Computed values

According to DFT (r2SCAN), tetragonal LuCoC (P42/mmc) has a shear modulus of 72.7 GPa, a Young's modulus of 187 GPa, a Poisson ratio of 0.28, a density of 9.55 g/cm³, a hydrostatic bulk modulus of 141 GPa and a universal anisotropy index of 1.2. According to r²SCAN+rVV10, tetragonal Cs2PtBr4 (P4/mmm) has a shear modulus of 7.0 GPa, a Young's modulus of 17.4 GPa, a Poisson ratio of 0.25, a density of 4.59 g/cm³, a hydrostatic bulk modulus of 11.4 GPa and a universal anisotropy index of 0.56. According to DFT (r2SCAN), tetragonal Sc2RhPt (P4/mmm) has a shear modulus of 42.7 GPa, a Young's modulus of 117 GPa, a Poisson ratio of 0.37, a density of 9.40 g/cm³, a hydrostatic bulk modulus of 151 GPa and a universal anisotropy index of 0.62. According to DFT (r2SCAN), rhombohedral Ba6IrAgAu2 (R3) has a shear modulus of 8.7 GPa, a Young's modulus of 22.8 GPa, a Poisson ratio of 0.31, a density of 5.91 g/cm³, a hydrostatic bulk modulus of 19.8 GPa and a universal anisotropy index of 0.35. According to DFT (r2SCAN), tetragonal Hf2ZrP2 (P4/mbm) has a shear modulus of 86.2 GPa, a Young's modulus of 217 GPa, a Poisson ratio of 0.26, a density of 9.73 g/cm³, a hydrostatic bulk modulus of 149 GPa and a universal anisotropy index of 0.46. At the DFT (r2SCAN) level, monoclinic SrSnO3 (P21/m) shows a shear modulus of 35.8 GPa, a Young's modulus of 90.5 GPa, a Poisson ratio of 0.27, a density of 5.06 g/cm³, a hydrostatic bulk modulus of 49.4 GPa and a universal anisotropy index of 2.4. Experiment gives SrSnO3 (perovskite, Pnma) a density of 6.434 g/cm³ (from unit-cell volume). According to DFT (r2SCAN), Ca2Pd4AgGa3 (P-4m2) has a shear modulus of 22.0 GPa, a Young's modulus of 61.3 GPa, a Poisson ratio of 0.39, a density of 7.21 g/cm³, a hydrostatic bulk modulus of 92.8 GPa and a universal anisotropy index of 0.87. At the DFT (r2SCAN) level, triclinic Gd2W2O9 (P-1) shows a shear modulus of 56.9 GPa, a Young's modulus of 147 GPa, a Poisson ratio of 0.29, a density of 8.37 g/cm³, a hydrostatic bulk modulus of 116 GPa and a universal anisotropy index of 0.31. At the DFT (r2SCAN) level, tetragonal BaCaLa2Co (P4/mmm) shows a shear modulus of 13.7 GPa, a Young's modulus of 33.7 GPa, a Poisson ratio of 0.23, a density of 4.65 g/cm³, a hydrostatic bulk modulus of 19.5 GPa and a universal anisotropy index of 0.42. According to r²SCAN+U, monoclinic CuNi2(PO4)2 (P21/c) has a shear modulus of 56.9 GPa, a Young's modulus of 145 GPa, a Poisson ratio of 0.27, a density of 4.35 g/cm³, a hydrostatic bulk modulus of 105 GPa and a universal anisotropy index of 0.40. According to r²SCAN+U, triclinic V2O3F3 (P1) has a shear modulus of 45.5 GPa, a Young's modulus of 92.4 GPa, a Poisson ratio of 0.02, a density of 3.46 g/cm³, a hydrostatic bulk modulus of 25.5 GPa and a universal anisotropy index of 1.7. According to DFT (r2SCAN), hexagonal BaNb3S6 (P63/mcm) has a shear modulus of 35.2 GPa, a Young's modulus of 89.3 GPa, a Poisson ratio of 0.27, a density of 4.29 g/cm³, a hydrostatic bulk modulus of 63.1 GPa and a universal anisotropy index of 1.4. At the r²SCAN+U level, rhombohedral NiIn2TiO6 (R3) shows a shear modulus of 75.2 GPa, a Young's modulus of 198 GPa, a Poisson ratio of 0.31, a density of 6.34 g/cm³, a hydrostatic bulk modulus of 174 GPa and a universal anisotropy index of 0.18. At the DFT (r2SCAN) level, monoclinic GeIrSe (P21/c) shows a shear modulus of 89.9 GPa, a Young's modulus of 224 GPa, a Poisson ratio of 0.24, a density of 10.5 g/cm³, a hydrostatic bulk modulus of 144 GPa and a universal anisotropy index of 0.35. At the DFT (r2SCAN) level, antiperovskite Ni3ZnC shows a shear modulus of 61.9 GPa, a Young's modulus of 169 GPa, a Poisson ratio of 0.37, a density of 8.10 g/cm³, a hydrostatic bulk modulus of 214 GPa and a universal anisotropy index of 1.8. At the DFT (r2SCAN) level, Ca3YSn12 (P4/mmm) shows a shear modulus of 26.1 GPa, a Young's modulus of 67.2 GPa, a Poisson ratio of 0.29, a density of 6.42 g/cm³, a hydrostatic bulk modulus of 52.5 GPa and a universal anisotropy index of 0.18. According to r²SCAN+U, monoclinic VMoO5 (Cm) has a shear modulus of 53.8 GPa, a Young's modulus of 134 GPa, a Poisson ratio of 0.24, a density of 4.44 g/cm³, a hydrostatic bulk modulus of 69.1 GPa and a universal anisotropy index of 2.0. At the DFT (r2SCAN) level, rhombohedral PdPt2Sb2 (R-3m) shows a shear modulus of 33.5 GPa, a Young's modulus of 93.0 GPa, a Poisson ratio of 0.39, a density of 12.3 g/cm³, a hydrostatic bulk modulus of 136 GPa and a universal anisotropy index of 1.6. According to DFT (r2SCAN), monoclinic ScTaO4 (P21/c) has a shear modulus of 107 GPa, a Young's modulus of 275 GPa, a Poisson ratio of 0.28, a density of 6.76 g/cm³, a hydrostatic bulk modulus of 211 GPa and a universal anisotropy index of 1.6. According to DFT (r2SCAN), tetragonal YMn2GeSi (I4mm) has a shear modulus of 59.8 GPa, a Young's modulus of 147 GPa, a Poisson ratio of 0.23, a density of 5.72 g/cm³, a hydrostatic bulk modulus of 90.5 GPa and a universal anisotropy index of 0.03. At the DFT (r2SCAN) level, monoclinic Ca3Pt7Si4 (C2/m) shows a shear modulus of 60.6 GPa, a Young's modulus of 158 GPa, a Poisson ratio of 0.31, a density of 11.2 g/cm³, a hydrostatic bulk modulus of 136 GPa and a universal anisotropy index of 0.20. At the DFT (r2SCAN) level, ScFe4Ga4Al4 (I4/mmm) shows a shear modulus of 79.4 GPa, a Young's modulus of 191 GPa, a Poisson ratio of 0.20, a density of 5.87 g/cm³, a hydrostatic bulk modulus of 106 GPa and a universal anisotropy index of 0.16. According to DFT (r2SCAN), tetragonal CrNi9Si2 (P4/mmm) has a shear modulus of 106 GPa, a Young's modulus of 274 GPa, a Poisson ratio of 0.30, a density of 8.33 g/cm³, a hydrostatic bulk modulus of 226 GPa and a universal anisotropy index of 0.81. According to r²SCAN+rVV10, triclinic In3AsSe6 (P-1) has a shear modulus of 10.6 GPa, a Young's modulus of 28.1 GPa, a Poisson ratio of 0.32, a density of 5.44 g/cm³, a hydrostatic bulk modulus of 22.9 GPa and a universal anisotropy index of 5.2.